First-principles data

PBEsol predicts that the neutral Si vacancy (site 7 of 14) in SnGeSi14 (R3m) (48-atom cell, from the pure elements) (remark: doubtful: it relaxed to a cell whose proportions differ from the given one's by over 8%) has a defect formation enthalpy ΔH_f of 3.19 eV. r2SCAN gives the neutral Ge vacancy (site 2 of 3) in SnGe3SeTe3 (Pm) (32-atom cell, from the pure elements) a defect formation enthalpy ΔH_f of 0.13 eV. SOGGA gives the neutral Ga vacancy (next to 3 As and 1 Sb) in In2Ga4As5Sb (C2) (24-atom cell, from the pure elements) (remark: doubtful: it includes the strain energy of another functional's geometry) a defect formation enthalpy ΔH_f of 2.33 eV. r2SCAN predicts that the neutral Ge vacancy (4-fold site) in Sr2Ir4AlGe3 (P-4m2) (30-atom cell, from the pure elements) has a defect formation enthalpy ΔH_f of 2.65 eV. LDA predicts that a neutral Co vacancy in YCoIn5 (P4/mmm) (28-atom cell, from the pure elements) (remark: doubtful: it includes the strain energy of another functional's geometry) has a defect formation enthalpy ΔH_f of 0.53 eV. PBEsol predicts that the neutral W vacancy (next to 8 Pt and 4 W) in WPt (Amm2) (36-atom cell, Pt-rich) has a defect formation enthalpy ΔH_f of 2.68 eV. r2SCAN predicts that a neutral Pt vacancy (site 2 of 3) in La2Pt4Ga3Al (P-4m2) (30-atom cell, from the pure elements) has a defect formation enthalpy ΔH_f of 1.66 eV. PET-OMat-S (machine-learned potential) predicts that a neutral Hf-on-Ta antisite defect in Hf2TaS5Te (P3m1) (36-atom cell, from the pure elements) (remark: doubtful: it includes the strain energy of another functional's geometry) has a defect formation enthalpy ΔH_f of -1.85 eV. LDA predicts that a neutral Al self-interstitial in LaMn2Al2C (P4/mmm) (24-atom cell, from the pure elements) (remark: doubtful: it includes the strain energy of another functional's geometry) has a defect formation enthalpy ΔH_f of 2.02 eV. r2SCAN predicts that a neutral Al-on-C antisite defect (next to 6 Nb) in TiNb5Al2C4 (P-3m1) (48-atom cell, from the pure elements) has a defect formation enthalpy ΔH_f of 5.73 eV. r2SCAN predicts that the neutral Mg vacancy (next to 8 Mg and 4 Sc) in Mg5Sc4 (I4/mmm) (27-atom cell, Sc-rich) has a defect formation enthalpy ΔH_f of 0.96 eV. MACE-MPA-0+D3(BJ) (machine-learned potential) gives a neutral Ca-on-Sr antisite defect in SrCaSi (F-43m) (24-atom cell, from the pure elements) a defect formation enthalpy ΔH_f of -0.13 eV. PBEsol predicts that a neutral La-on-Ir antisite defect in LaIrZn (Pnma) (24-atom cell, from the pure elements) has a defect formation enthalpy ΔH_f of 2.81 eV. r2SCAN+SOC gives neutral interstitial H in Sc4GaAl3N8 (Cm) (32-atom cell, from the pure elements) a defect formation enthalpy ΔH_f of 2.04 eV. PBEsol predicts that the neutral Mg vacancy (13-fold site) in Mg2Ga (P31m) (54-atom cell, Ga-rich) has a defect formation enthalpy ΔH_f of 0.78 eV. MACE-MPA-0 (machine-learned potential) gives the neutral Al vacancy (next to 5 Ag, 3 Al and 4 Cu) in Ag2CuAl4 (Imm2) (35-atom cell, from the pure elements) a defect formation enthalpy ΔH_f of 0.64 eV. r2SCAN+SOC gives neutral interstitial H in VWIr2 (P4/mmm) (32-atom cell, from the pure elements) a defect formation enthalpy ΔH_f of 0.18 eV. LDA predicts that the neutral O vacancy (site 2 of 4) in CdZn6O7 (Imm2) (28-atom cell, from the pure elements) (remark: doubtful: it includes the strain energy of another functional's geometry) has a defect formation enthalpy ΔH_f of 4.67 eV. PET-OMat-S (machine-learned potential) gives a neutral C vacancy (next to 4 Nb and 2 Ta) in HfTaNbC3 (P4mm) (48-atom cell, from the pure elements) a defect formation enthalpy ΔH_f of 0.08 eV. MACE-MPA-0 (machine-learned potential) gives the neutral Si vacancy (next to 2 Ge, 1 Si and 1 Sn) in Sn5Ge3Si4 (P1) (24-atom cell, from the pure elements) a defect formation enthalpy ΔH_f of 0.63 eV. SOGGA predicts that neutral interstitial Cu in Cd2STe (R3m) (48-atom cell, from the pure elements) (remark: doubtful: it includes the strain energy of another functional's geometry) has a defect formation enthalpy ΔH_f of 1.34 eV. rMS-RPBEl predicts that a neutral La-on-Ni antisite defect (6-fold site) in LaZrNi8B2 (P6/mmm) (36-atom cell, from the pure elements) (remark: doubtful: it includes the strain energy of another functional's geometry) has a defect formation enthalpy ΔH_f of 1.44 eV. MACE-MPA-0 (machine-learned potential) predicts that the neutral Ge vacancy in Mn6Ge2P (P-62m) (27-atom cell, from the pure elements) has a defect formation enthalpy ΔH_f of 2.50 eV. PBEsol gives the neutral Rh vacancy in HfRh2Zn (P4/mmm) (32-atom cell, from the pure elements) a defect formation enthalpy ΔH_f of 2.86 eV.